{"formula": "amorphous InGaZnO₄ (a-InGaZnO₄)", "case": "Ga atom (bonded to 4 O; 2.47 Å from the defect) at interstitial H (charge +1; as a hydroxyl; nearest metals In at 2.5 Å, Ga at 2.5 Å, Zn at 2.5 Å, In at 2.5 Å and In at 3.0 Å)", "xc": "LAK on r2SCAN geometries", "remark": "such values missed their lab check; a learned potential made the glass", "quadrupole coupling C_Q of ⁷¹Ga [MHz]": 27.3}
{"formula": "amorphous Ga-Zn oxide (Ga:Zn = 5:1)", "case": "Ga atom (bonded to 5 O; to 4 O without the defect; 2.96 Å from the defect) at an O vacancy holding one H (charge -1; as H on metal; the missing O was bonded to 3 Ga; nearest metals Ga at 1.5 Å, Ga at 1.7 Å, Ga at 1.9 Å, Ga at 3.3 Å and Ga at 3.5 Å)", "xc": "r2SCAN", "remark": "such values missed their lab check; a learned potential made the glass; metals trap two of the electrons, and in HSE06 such forms are almost never as stable as charge +1; the sign means little, as η is near 1", "quadrupole coupling C_Q of ⁷¹Ga [MHz]": -21.1, "field-gradient asymmetry η": 0.96}
{"formula": "amorphous In-Ga-Zn oxide (In:Ga:Zn = 2:2:1)", "case": "Ga atom (bonded to 4 O; 3.74 Å from the defect) at interstitial H (charge -1; as H on metal; nearest metals Zn at 1.6 Å, In at 2.3 Å, In at 2.6 Å, Ga at 3.4 Å and In at 3.6 Å)", "xc": "HSE06 on r2SCAN geometries", "remark": "such values missed their lab check; a learned potential made the glass; usually not the lowest form at this charge", "quadrupole coupling C_Q of ⁷¹Ga [MHz]": 20.9}
{"formula": "amorphous In-Ga-Zn oxide (In:Ga:Zn = 3:1:2)", "case": "Ga atom (bonded to 4 O; 3.53 Å from the defect) at an O vacancy holding one H (charge +1; as H on metal; the missing O was bonded to 2 In, 1 Ga and 1 Zn; nearest metals Zn at 1.8 Å, In at 2.0 Å, In at 2.1 Å, Ga at 2.8 Å and Ga at 3.5 Å)", "xc": "HSE06 on r2SCAN geometries", "remark": "such values missed their lab check; a learned potential made the glass", "quadrupole coupling C_Q of ⁷¹Ga [MHz]": 19.4}
{"formula": "In-Ga-Zn oxide (amorphous, 1:4:1 metal atomic ratio)", "case": "Ga atom (bonded to 5 O; 3.58 Å from the defect) at an O vacancy (charge +2; the missing O was bonded to 1 In and 2 Ga; nearest metals Ga at 2.4 Å, In at 2.5 Å, Ga at 2.9 Å, Ga at 2.9 Å and Ga at 3.3 Å)", "xc": "LAK on r2SCAN geometries", "remark": "such values missed their lab check; a learned potential made the glass", "quadrupole coupling C_Q of ⁷¹Ga [MHz]": -23.5}
{"formula": "In-Ga-Zn oxide (amorphous, 1:3:2 metal atomic ratio)", "case": "Ga atom (bonded to 5 O; to 4 O without the defect; 3.92 Å from the defect) at an O vacancy holding one H (charge -1; as H on metal; the missing O was bonded to 1 In, 1 Ga and 1 Zn; nearest metals Zn at 1.5 Å, Ga at 1.6 Å, In at 2.4 Å, Ga at 3.1 Å and Zn at 3.3 Å)", "xc": "LAK on r2SCAN geometries", "remark": "such values missed their lab check; a learned potential made the glass; the structure isn't a minimum in HSE06; metals trap two of the electrons, and in HSE06 such forms are almost never as stable as charge +1; the sign means little, as η is near 1", "quadrupole coupling C_Q of ⁷¹Ga [MHz]": 9.0}
{"formula": "In-Ga-Zn oxide (amorphous, 1:2:1 metal atomic ratio)", "case": "Ga atom (bonded to 4 O; to 5 O without the defect; 2.09 Å from the defect) at an O vacancy (charge 0; the missing O was bonded to 1 In, 2 Ga and 1 Zn; nearest metals Ga at 1.6 Å, In at 1.7 Å, Ga at 2.1 Å, Zn at 2.5 Å and Zn at 3.6 Å)", "xc": "LAK on r2SCAN geometries", "remark": "such values missed their lab check; a learned potential made the glass", "quadrupole coupling C_Q of ⁷¹Ga [MHz]": 23.3}
{"formula": "In-Ga-Zn oxide (amorphous, 1:1:2 metal atomic ratio)", "case": "Ga atom (neighbours O at 1.84, 1.87 and 1.88 Å; H at 1.56 Å; nearest metal Zn at 2.94 Å; 1.56 Å from the defect) at interstitial H (charge -1; as H on metal; nearest metals Ga at 1.6 Å, Ga at 2.4 Å, In at 2.4 Å, Zn at 2.5 Å and Zn at 3.2 Å)", "xc": "HSE06 on r2SCAN geometries", "remark": "such values missed their lab check; a learned potential made the glass; usually not the lowest form at this charge", "quadrupole coupling C_Q of ⁷¹Ga [MHz]": -20.0, "field-gradient asymmetry η": 0.52}
{"formula": "amorphous Ga-Zn oxide (Ga:Zn = 1:1)", "case": "Ga atom (bonded to 4 O at 1.82 to 1.89 Å) (the 2nd highest in coupling of 3 such), defect-free, quenched sample 1", "xc": "HSE06 on r2SCAN geometries", "remark": "such values missed their lab check; a learned potential made the glass", "quadrupole coupling C_Q of ⁷¹Ga [MHz]": -16.0}
{"formula": "a-Ga-Zn-O (cation ratio Ga:Zn = 1:5)", "case": "Ga atom (bonded to 4 O at 1.80 to 1.87 Å) (the higher in coupling of 2 such), defect-free, melt-quenched sample 1", "xc": "LAK on r2SCAN geometries", "remark": "such values missed their lab check; a learned potential made the glass", "quadrupole coupling C_Q of ⁷¹Ga [MHz]": 15.9}
{"formula": "In-Ga-Zn oxide (amorphous, 3:1:1 metal atomic ratio)", "case": "Ga atom (neighbours O at 1.83, 1.86, 1.86, 1.93 and 2.15 Å; nearest metal Zn at 2.80 Å; 2.6 Å from the defect) at interstitial H (charge +1; as a hydroxyl; nearest metals Ga at 2.6 Å, In at 2.6 Å, In at 2.6 Å, In at 3.0 Å and Zn at 3.2 Å)", "xc": "HSE06 on r2SCAN geometries", "remark": "such values missed their lab check; a learned potential made the glass", "quadrupole coupling C_Q of ⁷¹Ga [MHz]": -20.3, "field-gradient asymmetry η": 0.55}
{"formula": "amorphous In-Ga oxide (In:Ga = 3:1)", "case": "Ga atom (bonded to 4 O at 1.83 to 1.87 Å), defect-free, quenched sample 1", "xc": "HSE06 on r2SCAN geometries", "remark": "such values missed their lab check; a learned potential made the glass", "quadrupole coupling C_Q of ⁷¹Ga [MHz]": 24.7}
{"formula": "In-Ga-Zn oxide (amorphous, 4:1:1 metal atomic ratio)", "case": "Ga atom (bonded to 4 O; 2.67 Å from the defect) at interstitial H (charge -1; as a hydroxyl; nearest metals Zn at 2.2 Å, In at 2.4 Å, In at 2.6 Å, Ga at 2.7 Å and Zn at 3.2 Å)", "xc": "r2SCAN", "remark": "such values missed their lab check; a learned potential made the glass; the structure isn't a minimum in HSE06; metals trap two of the electrons, and in HSE06 such forms are almost never as stable as charge +1; includes a lasting rearrangement of the glass", "quadrupole coupling C_Q of ⁷¹Ga [MHz]": -12.5, "field-gradient asymmetry η": 0.63}
{"formula": "In-Ga-Zn oxide (amorphous, 2:1:2 metal atomic ratio)", "case": "Ga atom (with a share of the trapped electrons; neighbours O at 1.88, 1.97, 2.16 and 2.35 Å; nearest metal Zn at 2.65 Å; 1.62 Å from the defect) at an O vacancy (charge 0; the missing O was bonded to 1 In, 1 Ga and 1 Zn; nearest metals Ga at 1.6 Å, Zn at 1.6 Å, In at 2.0 Å, In at 3.5 Å and Ga at 3.6 Å)", "xc": "LAK on r2SCAN geometries", "remark": "such values missed their lab check; a learned potential made the glass; the sign means little, as η is near 1", "quadrupole coupling C_Q of ⁷¹Ga [MHz]": 23.3, "field-gradient asymmetry η": 0.98}
{"formula": "In-Ga-Zn oxide (amorphous, 1:3:6 metal atomic ratio)", "case": "Ga atom (bonded to 4 O; 3.43 Å from the defect) at interstitial H (charge +1; as a hydroxyl; nearest metals Zn at 2.5 Å, Zn at 2.7 Å, In at 2.7 Å, Zn at 2.7 Å and Ga at 2.8 Å)", "xc": "HSE06 on r2SCAN geometries", "remark": "such values missed their lab check; a learned potential made the glass; includes a lasting rearrangement of the glass", "quadrupole coupling C_Q of ⁷¹Ga [MHz]": 21.5}
{"formula": "amorphous In-Ga oxide (In:Ga = 1:2)", "case": "Ga atom (bonded to 4 O; to 5 O without the defect; 3.63 Å from the defect) at interstitial H (charge +1; as a hydroxyl; nearest metals Ga at 2.5 Å, Ga at 2.6 Å, In at 2.7 Å, Ga at 2.7 Å and In at 2.9 Å)", "xc": "r2SCAN", "remark": "such values missed their lab check; a learned potential made the glass; includes a lasting rearrangement of the glass", "quadrupole coupling C_Q of ⁷¹Ga [MHz]": -9.7, "field-gradient asymmetry η": 0.25}
{"formula": "amorphous In-Ga oxide (In:Ga = 1:1)", "case": "Ga atom (bonded to 5 O; to 4 O without the defect; 2.45 Å from the defect) at interstitial H (charge -1; as a hydroxyl; nearest metals Ga at 2.4 Å, Ga at 2.5 Å, Ga at 2.5 Å, Ga at 2.8 Å and In at 2.9 Å)", "xc": "LAK on r2SCAN geometries", "remark": "such values missed their lab check; a learned potential made the glass; it may ionize in a larger cell; metals trap two of the electrons, and in HSE06 such forms are almost never as stable as charge +1; includes a lasting rearrangement of the glass", "quadrupole coupling C_Q of ⁷¹Ga [MHz]": -19.7}
{"formula": "In-Ga-Zn oxide (amorphous, 4:2:3 metal atomic ratio)", "case": "Ga atom (bonded to 4 O; 3.58 Å from the defect) at an O vacancy holding two H (charge +2; as one H on metal and a hydroxyl; the missing O was bonded to 3 In; nearest metals In at 2.1 Å, In at 2.5 Å, Zn at 2.8 Å, In at 2.9 Å and Zn at 3.4 Å)", "xc": "r2SCAN", "remark": "such values missed their lab check; a learned potential made the glass", "quadrupole coupling C_Q of ⁷¹Ga [MHz]": 15.8, "field-gradient asymmetry η": 0.85}
{"formula": "a-Ga-Zn-O (cation ratio Ga:Zn = 2:1)", "case": "Ga atom (bonded to 4 O at 1.83 to 1.85 Å), defect-free, melt-quenched sample 2", "xc": "r2SCAN", "remark": "such values missed their lab check; a learned potential made the glass", "quadrupole coupling C_Q of ⁷¹Ga [MHz]": 9.4, "field-gradient asymmetry η": 0.80}
{"formula": "amorphous Ga-Zn oxide (Ga:Zn = 1:2)", "case": "Ga atom (bonded to 4 O at 1.80 to 1.91 Å), defect-free, quenched sample 1", "xc": "r2SCAN with semicore states", "remark": "such values missed their lab check; a learned potential made the glass", "quadrupole coupling C_Q of ⁷¹Ga [MHz]": 19.6}
{"formula": "amorphous Ga₂O₃ (a-Ga₂O₃)", "case": "Ga atom (bonded to 4 O at 1.81 to 1.93 Å) (the lower in coupling of 2 such), defect-free, melt-quenched sample 2", "xc": "r2SCAN", "remark": "such values missed their lab check; a learned potential made the glass; the sign means little, as η is near 1", "quadrupole coupling C_Q of ⁷¹Ga [MHz]": -19.7, "field-gradient asymmetry η": 0.97}
{"formula": "In-Ga-Zn oxide (amorphous, 2:3:1 metal atomic ratio)", "case": "Ga atom (bonded to 5 O; 2.99 Å from the defect) at interstitial H (charge -1; as H on metal; nearest metals Ga at 1.6 Å, In at 2.2 Å, Ga at 3.0 Å, Zn at 3.0 Å and Ga at 3.3 Å)", "xc": "r2SCAN", "remark": "such values missed their lab check; a learned potential made the glass; usually not the lowest form at this charge; includes a lasting rearrangement of the glass", "quadrupole coupling C_Q of ⁷¹Ga [MHz]": 11.3, "field-gradient asymmetry η": 0.51}
{"formula": "a-In-Ga-O (cation ratio In:Ga = 2:1)", "case": "Ga atom (bonded to 4 O; 3.95 Å from the defect) at interstitial H (charge -1; as a hydroxyl; nearest metals Ga at 2.4 Å, In at 2.7 Å, In at 2.8 Å, In at 2.8 Å and In at 3.2 Å)", "xc": "HSE06 on r2SCAN geometries", "remark": "such values missed their lab check; a learned potential made the glass; it may ionize in a larger cell; metals trap two of the electrons, and in HSE06 such forms are almost never as stable as charge +1", "quadrupole coupling C_Q of ⁷¹Ga [MHz]": 14.9}